Simulation summary

At the PBEsol level, Zn5S3SeTe (Imm2, no. 44) shows an effective mass of electrons of 0.13 m_0.
At the PBE+D3(BJ) level, ordered GaTe0.5Se0.5 (P63mc, no. 186) shows an effective mass of electrons of 0.08 m_0.